Computed values

- cubic TiC (Fm3̄m, no. 225), Si diffusing by the vacancy mechanism, C-site substitutional–vacancy pair, vacancy also on the C site: PBEsol on r2SCAN geometries (remark: not checked against measurements) solute–vacancy binding enthalpy at 0 K (positive when the pair is bound) 0.09 eV
- Ti2N (P42/mnm), Li migration by the vacancy mechanism, on Ti's site, paired with a vacancy of Ti: optB86b-vdW on r2SCAN geometries (remark: not checked against measurements) solute–vacancy binding enthalpy at 0 K (positive when the pair is bound) 0.25 eV
- tetragonal Ti₂CN (I4₁/amd, no. 141), Ru diffusing by the vacancy mechanism, atomically ordered alloy, impurity substituting for titanium and paired with a vacant titanium site: RPBE on r2SCAN geometries (remark: not checked against measurements) solute–vacancy binding enthalpy at 0 K (positive when the pair is bound) 0.29 eV
- tetragonal MoSi₂ (I4/mmm, no. 139), Pt diffusing by the vacancy mechanism, Si-site substitutional–vacancy pair, vacancy also on the Si site: PBEsol on r2SCAN geometries (remark: not checked against measurements; may not be converged with the cell's size) solute–vacancy binding enthalpy at 0 K (positive when the pair is bound) 0.25 eV